Simulation summary

DD-PBE0 on HSE06 geometries predicts that the (Va_Ga + O_P) complex in zincblende gallium(III) phosphide in F-43m, no. 216 (charge 0, spin 1, about C3v symmetry, nucleus: P with 3 Ga at 2.34 to 2.36 Å, with the most spin, mean of 3 alike) (remark: the isotropic part lacks core polarization) has an A_iso(³¹P) of 214 MHz and a ³¹P anisotropic hyperfine coupling constant b (A∥ = a + 2b) of 70.6 MHz. HSE06 + transition-state theory with r²SCAN prefactors gives interstitial H in amorphous In-Ga-Zn oxide (In:Ga:Zn = 1:1:4) (156-atom sample no. 4) (remark: a learned potential made the glass; the activation energy is too high, to judge by measurements) a log10 of the defect diffusion coefficient in cm²/s at 100 °C, with the Fermi level at the CBM and trapping at charge -1 of -14.5, a log10 of the defect diffusion coefficient in cm²/s at 200 °C, with the Fermi level at the CBM and trapping at charge -1 of -11.9 and a log10 of the defect diffusion coefficient in cm²/s at 300 °C, with the Fermi level at the CBM and trapping at charge -1 of -10.2. PBEsol predicts that P at the Mo(110)/TaN(0001) coincidence interface with N-terminated WC-type TaN (1.05 nm² of interface per solute atom, surface cell ratio 15:14, relative rotation 0.4°, residual TaN strain 1.4% / -0.7%) (remark: not checked against measurements; an idealized interface, with no sites tried inside the TaN) has a min E_seg vs. substitutional solute in bulk Mo (E_seg < 0: segregation favored) of -0.53 eV. optB86b-vdW predicts that a bilayer of α-In2Se3-type Ga2Te3 (fourfold side down) on α-In2Se3-type Ga2Te3 (fourfold side up) midway between AcBbA BcCaB and AcBbA CaAbC stacking (registry given bottom first, anions in caps) (remark: not checked against measurements; rough, as the gap is nearly or fully closed; a layer's own planes slip at some shifts, so it may keep its form only by symmetry; sensitive to the choice of valence shells) has a ΔE relative to AcBbA BcCaB stacking of 21.74 meV per unit cell and an interlayer separation measured between the facing planes of atoms of 3.545 angstrom. r²SCAN gives an O atom (bonded to 1 In and 4 Zn; 2.98 Å from the defect) at an O vacancy with one H 2.6 Å away (charge -1; as H on metal; the missing O was bonded to 3 In and 1 Zn; the metals nearest to the vacant site are In at 1.8 Å, Zn at 2.3 Å, In at 2.3 Å, In at 2.6 Å and Zn at 2.8 Å) in a-In–Ga–Zn–O with cation ratio In:Ga:Zn = 2:1:3 (remark: such values missed their lab check; a learned potential made the glass; it may ionize in a larger cell; metals trap two of the electrons, and in HSE06 such forms are almost never as stable as charge +1) a ¹⁷O quadrupolar coupling constant C_Q of -1.28 MHz and an EFG asymmetry parameter η of 0.38. rev-vdW-DF2//r²SCAN+rVV10 predicts that the ligand transfer F* + SiF2Cl2 → Cl* + SiF3Cl, which hands Cl to a top La atom (originally bonded to 9 F) on (0001) LaF3 surface (in-plane supercell area: 1.33 nm2) (remark: r2SCAN+rVV10 missed its lab check on barriers; a higher saddle may lie on the way; other bonds change too) has an E(TS) − E(adsorbed state) of 0.40 eV. ωB97X-D3(BJ) predicts that the reactant complex of the gas-phase abstraction IrH(PF3)4 + H → Ir(PF3)4 + H2 (doublet) has a S − ΣS(free reactants) at 298 K, 1 bar of -58.8 J/(mol K), an overall charge on the first reactant's atoms by Hirshfeld (stockholder) partitioning of -0.01 e and a summed atomic spin populations Σρ_spin of the reactant 1 fragment of 0.01. DD-r²SCAN gives the Ta_Cd defect in zincblende cadmium telluride (total magnetic moment 0 μB for q = +3 and 1 μB for q = +2) (remark: such barriers missed their lab check, and real ones can be far lower) a ΔEb for e⁻ capture (Marcus), initial charge state +3 of 1.31 eV, an Eb,p (classical, CC diagram, q = +2 before capture) of 0.00 eV and a Marcus barrier for hole capture in charge state +2 of 0.00 eV. DD-r²SCAN gives the (Ti_Hf + In_Hf) complex in monoclinic hafnium dioxide (lowest-energy structure taken separately for each charge) (remark: the pair may not be bound; the supercell may bias an open shell's anisotropy; not checked against measurements) a P_min (q = -2, EF at VBM), lowest principal value of the elastic dipole tensor Pij (P > 0 for expansion) of -1.2 eV, a median eigenvalue of Pij for q = -2 and EF = Ev (positive = lattice expansion) of 2.8 eV and a largest elastic dipole eigenvalue at charge -2, Fermi energy at the valence-band maximum (positive if the lattice expands) of 9.4 eV. LAK on r²SCAN geometries predicts that an O atom (neighbours Ga at 1.89 Å (which has 5 O), Zn at 1.99 Å (5 O), In at 2.07 Å (3 O); 2.92 Å from the defect) at an O vacancy holding one H (charge 0; as H on metal; the missing O was bonded to 1 In and 2 Ga; nearest metals Ga at 1.8 Å, Ga at 2.0 Å, In at 2.5 Å, In at 2.6 Å and Ga at 3.5 Å) in a-In–Ga–Zn–O with cation ratio In:Ga:Zn = 2:3:1 (remark: not checked against measurements; a learned potential made the glass; it may ionize in a larger cell; this form is never the stable one in HSE06) has an isotropic ¹⁷O hyperfine constant a_iso of -61.5 MHz, a smallest-magnitude principal value of the ¹⁷O hyperfine tensor of -54.4 MHz, a principal ¹⁷O HFCC (middle in magnitude) of -55.1 MHz and a ¹⁷O hyperfine tensor eigenvalue of greatest magnitude of -74.9 MHz. r²SCAN molecular dynamics gives the recoil ejection of Zn from the surface of unterminated wurtzite-phase ZnO(10-10) (initial kinetic energy 9.671 eV on the Zn atom 0.34 Å beneath the highest atom (Zn-O bonds to the surface: 3), velocity 25° from the outward normal at a random open azimuth, 1.34 nm² cell, 0 K, one trajectory) an out-of-plane kinetic energy of the zinc atom at 141.49 fs of 0.56 eV and an out-of-plane kinetic energy of the zinc atom at 180.09 fs of 0.49 eV. r²SCAN on r²SCAN+rVV10 geometries predicts that an O atom (bonded to C, and to Zr of the surface) of intact adsorbed W(CO)6 on hydroxylated monoclinic ZrO2 (-111) facet with 4.5 μ-OH groups per nm² (surface coverage 0.75 nm⁻²) has a ground-state QTAIM charge of O of -1.18 e, a Bader charge of O with the core hole (hole charge included) of -0.73 e and an extra electrons in the adsorbate's Bader volumes with the core hole relative to the ground state (overestimate of charge transfer) of 0.07.